Compound  Symmetry  Case  Method  Remark  Result  experimental value
(AsHCl2)(PHCl2)  P1  -  r²SCAN+D4  -  energy of formation -0.5 eV/atom  -
Li2CaBeF6  F222  -  r²SCAN0  -  calculated band gap 10.9 eV  -
MgB2O4  C2  -  r²SCAN0  -  calculated band gap 10.1 eV  -
Ca3Fe2O4Br2  I4/mmm  -  r²SCAN linear response, Monte Carlo  -  Néel temperature by linear response 153 K  -
CsK2Au3Bi2  C2/m  -  r²SCAN+rVV10  -  shear modulus 8 GPa; Young's modulus 20 GPa  -
PBr2Cl11  C2  -  r²SCAN+D3  -  energy of formation -0.4 eV/atom  -
Sr3CoON2  P4/mmm  -  r2SCAN  -  largest atomic moment 2.06 μB; magnetisation 0.00 T; lead of parallel spins over the best other order -13 meV per magnetic atom  -
LuTiGe  I4/mmm  no spin  r2SCAN  -  energy of formation -0.7 eV/atom  -
NiAs-type NiTe  P63/mmc  -  r2SCAN  the magnetic order is undecided  net moment 0.0 μB/atom  -
CaLu2HfO6  Pmc21  without spin polarization  r2SCAN  -  volume 12 Å³/atom  -
VO(OH)2  Imm2  -  r²SCAN+U+rVV10  -  energy of formation -1.8 eV/atom  -
Li3NiAs2  Pn-3m  -  PBE  -  density 3.95 g/cm³; energy above competing phases 213 meV/atom; cohesive energy 2.96 eV/atom; states at Fermi level 0.56 per eV per atom  -
VO2(M1)  P21/c  -  r²SCANh  -  calculated least direct gap 1.85 eV; density 4.69 g/cm³  density 4.65 g/cm³
Ti2O3  Immm  -  r²SCAN+U+rVV10  -  energy of formation -3.2 eV/atom  Ti2O3 (α, R-3c): formation enthalpy -1520 kJ/mol, or -3.15 eV/atom (298 K)
Sr3Co2O5Cl2  Ccce  -  r²SCAN+U  -  net moment 0.0 μB/atom  -
MgTiTeCl3  P3m1  bands: r2scan  r2SCAN  -  width W of the frontier d bands 1.59 eV; strongest hopping in the frontier d bands 0.295 eV; dimensions in which the strong hoppings join the ions 2; spread of the frontier d orbitals' levels 0.13 eV  -
ZnCo(SeO3)2  P21/c  -  r²SCAN+U  -  energy above competing phases 23 meV/atom  -
K2IrAs2  Amm2  -  PBE  -  density 4.98 g/cm³; energy above competing phases 122 meV/atom; cohesive energy 3.31 eV/atom; states at Fermi level 0.60 per eV per atom  -
RbEu(CO3)2  R-3  -  r2SCAN  the magnetic order is undecided  net moment 0.6 μB/atom  -
CsLaHgS3  Cmcm  start: HSE06  G0W0 from HSE06  -  least direct gap by G0W0 from HSE06 3.54 eV; excess of the least direct gap over the band gap by G0W0 from HSE06 0.00 eV  -
TlTaN2Br6  Cm  -  r²SCAN+rVV10  -  energy of formation -0.8 eV/atom  -
Lu2AuS2F3  R-3m  -  HSE06  -  calculated least direct gap 3.62 eV; density 7.12 g/cm³; energy above competing phases 97 meV/atom  -
LiAlSiI4Br4  P213  -  r2SCAN  -  volume 38 Å³/atom  -
Ca4Gd3I17  Cm  U: 5, valence: 3  r²SCAN+U, with Gd³⁺ and U = 5 eV  -  position of the highest filled 4f level by r2SCAN+U -7.5 eV; position of the lowest empty 4f level by r2SCAN+U 4.0 eV  -